Computed values

interstitial H near the interface of HfO2 on Ga-terminated GaAs(001), 5.4 Å into the GaAs from interface 2, the lower cation-terminated (001) face of GaAs against HfO2, bonded to 1 As + 1 Ga at charge +1, bonded to 1 Ga at charge -1 | r2SCAN (remark: one site in one model; shallow levels aren't counted; its depth differs with its charge) | equilibrium charge state with E_F = E_VBM of GaAs 1 e | charge state with the lowest formation energy for E_F at the CBM of GaAs -1 e
As vacancy near the interface of Al0.25Ga0.75As strained in-plane to the GaAs(001) lattice, depth 3.5 Å in GaAs from interface 1, 4 Ga nearest neighbours | r2SCAN (remark: one site in one model; shallow levels aren't counted; the defect moves or rebonds away from this site) | equilibrium charge state with E_F = E_VBM of GaAs 1 e | charge state with the lowest formation energy for E_F at the CBM of GaAs -3 e
an O vacancy near the interface of Al2O3 on As-terminated GaAs(001), 4.0 Å into the amorphous Al2O3 from interface 1, the upper As-terminated (001) face of GaAs against Al2O3, at a site bonded to 3 Al | HISS (remark: one site in one model; shallow levels aren't counted; a lower structure may be missing) | equilibrium charge state with E_F = E_VBM of GaAs 2 e | charge state with the lowest formation energy for E_F at the CBM of GaAs 0.00 e